First-principles data

1. I in place of one Co atom in the top plane of the ferromagnetic Co(0001) surface, I relaxes off the site: rev-vdW-DF2 Δz of I from the topmost clean-surface atoms (positive outward) 1.44 Å, off-site relaxation distance of iodine 1.44 Å, distance between I and the closest Co atom 2.86 Å, q_Bader(I) -0.26 e, change in the slab's magnetic moment -1.2 μB, maximum host-atom displacement Δr_max 0.03 Å
2. substitutional defect Zr_Mo in an unsupported 2H-MoTe2 sheet one monolayer thick: HSE06 (remark: a charge is only barely stable) thermodynamically stable charge state with the Fermi level at mid-gap -1 e, highest thermodynamically stable charge state 1 e, lower end of the range of stable charges -2 e
3. W (Im-3m, #229), free-standing (110) nanofilm (thickness 1.35 nm), 6 atomic layers: r²SCAN DOS at EF 0.520 states/(eV atom)
4. gas-phase oxidative addition MoCp(CO)(NO) + CH4 → MoH(CH3)Cp(CO)(NO): transition-state theory with Eckart tunneling on ωB97M-V//ωB97X-D3(BJ) (ωB97X-V for some structures) (remark: this method missed its lab check on rates; may be far slower at low pressure) base-10 logarithm of the high-pressure-limit probability of reaction per collision at 100 °C -4.4, base-10 logarithm of the high-pressure-limit probability of reaction per collision at 200 °C -4.4, base-10 logarithm of the high-pressure-limit probability of reaction per collision at 300 °C -4.3, base-10 logarithm of the high-pressure-limit probability of reaction per collision at 400 °C -4.2
5. TiN(111), with a full layer of O in the places of the next N, and H on one O in three, reaction O-H* + RuO4 → O* and (RuO4·H)*, 0.93 nm² cell: RPBE//r²SCAN+rVV10 (remark: not checked against measurements) ΔE, separated reactants → adsorbed products -3.25 eV
6. MeNH2 adsorbed on Si(100)-(2×1), with one Cl on each dimer atom, coverage 0.85 per nm², intact: r²SCAN+rVV10 net Bader charge of the adsorbate 0.04 e, ΔE_vac on adsorption -0.82 eV
7. Pd2Al3 (P-3m1, #164), point defect Va_Pd: r²SCAN relaxation volume in a 180-site supercell -5.1 Å^3, distance from the vacancy to the nearest Al atom 2.47 Å
8. low-density non-crystalline InGaZnO4 (mass density 5.24 g/cm³), O atom (bonded to 2 In and 2 Zn; 2.70 Å from the defect) at interstitial H (charge -1; as H on metal; nearest metals Zn at 1.6 Å, Zn at 1.7 Å, Ga at 3.0 Å, In at 3.1 Å and Zn at 3.1 Å): r²SCAN (remark: not checked against measurements; a learned potential made the glass; usually not the lowest form at this charge; includes a lasting rearrangement of the glass; without the cell's charged background, about 0.2 eV higher per unit of positive charge; with the core hole its sign may differ) initial-state oxygen 1s core-electron binding energy minus its mean value in the film without defects -0.33 eV, initial-state chemical shift of the O 1s XPS binding energy from the same atom's defect-free value -0.29 eV